Simulation summary

Within r2SCAN+rVV10, the reaction Ru(tmm)(CO)3 → C7H5O3Ru* + H* (by C-H scission; Ru(tmm)(CO)3 = tricarbonyl(trimethylenemethane)ruthenium) at a full inhibitor layer of CF3C2H4SH (bound by CF3C2H4SH → C3H4SF3* + ½ H2; 5.7 per nm²), less one molecule per cell, on clean ruthenium (0001) surface (1.57 nm² cell) (remark: the inhibitors move aside, over an unknown barrier; the reference layer relaxed to a lower form) is found to have a reacting C–H bond distance at the saddle point of 1.66 Å, a reacting H–Ru bond distance at the saddle point of 1.74 Å and a reacting C–Ru bond distance at the saddle point of 2.10 Å. Within transition-state theory on ωB97M-V//r2SCAN+rVV10, the reaction Mo(CO)6 → MoC6O6* (in which its C bonds to the surface's O) on unpassivated a-HfO₂ slab without adsorbates (1.19 nm² cell, gas at 10 Pa) (remark: r2SCAN+rVV10 missed its lab check on sticking probabilities; one patch of a glass that a learned potential made; the product can fall back, so it assumes a further step that takes 1 s) is found to have a log10 of the net rate per site in s⁻¹ at 150 °C, ignoring competing reactions of -1.2, a log10 of the net rate per site in s⁻¹ at 250 °C, ignoring competing reactions of -3.7, a log10 of the net rate per site in s⁻¹ at 350 °C, ignoring competing reactions of -5.5 and a log10 of the net rate per site in s⁻¹ at 450 °C, ignoring competing reactions of -6.7.